Computed values

Formula	Case	Theory	Remark	Result
hydroxylated α-cristobalite SiO2(101) (4.9 single silanols/nm²) after adsorption of 3.7 HF/nm²	1.63 nm² supercell	HSE06//r²SCAN+rVV10	-	slab VBM vs. vacuum -9.10 eV; slab EC relative to the vacuum level -1.66 eV
otherwise hydrogen-covered (110) surface of silicon	reaction GeH3SiH3(g) → GeH3* + SiH3* (dissociative adsorption) at two bonded surface atoms (bare Si and bare Si), cell area 1.25 nm²	r²SCAN+rVV10	its k-points omit Γ, so the gap may be too wide	top of the slab's occupied states referenced to vacuum before the step -5.14 eV; E_LUMO − E_vac of the slab before reaction -4.16 eV
amorphous Si3N4 with 4.3 F and 4.3 NH per nm²	etch step (*N)2SiF2 + HCl(g) → (*N)SiClF2 + *NH (HCl breaking the Si-N back bond; once the site has reacted with 1 HF), at the Si that starts bonded to F at 1.58, F at 1.58, N at 1.72 and N at 1.74 Å, whose 1.72 Å bond breaks, 1.16 nm² cell	r²SCAN+rVV10	one patch of a glass that a learned potential made; one site of one small amorphous model; the surface is metastable, as it has a lower form	highest occupied orbital energy of the initial slab on the absolute vacuum scale -6.28 eV; vacuum-aligned LUMO level of the starting slab -2.10 eV